Calculated properties

Q: What does r2SCAN meta-GGA give for W3Ru2O12 (space group Cmm2, orthorhombic)?
A: The max. atomic moment is 0.90 Bohr magnetons, the saturation magnetization is 0.00 T and the absolute DOS spin polarization at EF is 0.00 %.